ordered In0.5Al0.5Cl3 (space group C2)
functional: PET-MAD-S 1.6+D3(BJ) (machine-learned potential)
lowest ω_opt(Γ) (< 0 if imaginary): 83.48 cm⁻¹

Mg4IrAuIn2 (space group P-6m2)
functional: HSE
lowest ω_opt(Γ) (< 0 if imaginary): 40.76 cm⁻¹

BaPbBr (space group R-3m)
functional: rev-vdW-DF2
lowest ω_opt(Γ) (< 0 if imaginary): 51.69 cm⁻¹

VPt7 (space group Fm-3m)
functional: PET-OMat-S (machine-learned potential)
lowest ω_opt(Γ) (< 0 if imaginary): 47.40 cm⁻¹

In7NP3As3 (space group R3m)
functional: SevenNet-0 (machine-learned potential)
lowest ω_opt(Γ) (< 0 if imaginary): 18.93 cm⁻¹

C14H10 (space group P21)
functional: r²SCAN+D3(BJ)
lowest ω_opt(Γ) (< 0 if imaginary): 27.40 cm⁻¹

Cd5HgSSe5 (space group R3)
functional: PET-MAD-S 1.6 (machine-learned potential)
lowest ω_opt(Γ) (< 0 if imaginary): 28.03 cm⁻¹

NbMo (space group Pm-3m), [110] axis strained by -3%, remaining dimensions unchanged
functional: PET-OMAD-S (machine-learned potential)
lowest ω_opt(Γ) (< 0 if imaginary): 256.6 cm⁻¹

Nb2MoO8 (space group Cmm2)
functional: PET-MAD-S 1.6 (machine-learned potential)
lowest ω_opt(Γ) (< 0 if imaginary): -302.0 cm⁻¹

Sr2CN2Cl2 (space group P-3m1)
functional: PET-MAD-S 1.6 (machine-learned potential)
lowest ω_opt(Γ) (< 0 if imaginary): 30.95 cm⁻¹

MnMoP2 (space group P63/mmc)
functional: r²SCAN
remark: doubtful
lowest ω_opt(Γ) (< 0 if imaginary): 125.6 cm⁻¹

Cu4Zn3 (space group Immm)
functional: PET-OMAD-S (machine-learned potential)
lowest ω_opt(Γ) (< 0 if imaginary): 61.62 cm⁻¹

C8O4Te2 (space group Pnnm), under biaxial strain of +3% in the (001) plane
functional: HSE06+D3
lowest ω_opt(Γ) (< 0 if imaginary): 25.44 cm⁻¹

CdSn2Se3 (space group Immm)
functional: PET-OMat-S (machine-learned potential)
lowest ω_opt(Γ) (< 0 if imaginary): -41.47 cm⁻¹

ordered Ti0.75Hf0.25C (space group Cmmm)
functional: GFN1-xTB (tight binding)
lowest ω_opt(Γ) (< 0 if imaginary): 154.3 cm⁻¹

TiNb2WC4 (space group R3m)
functional: PET-OMAD-S (machine-learned potential)
lowest ω_opt(Γ) (< 0 if imaginary): 78.77 cm⁻¹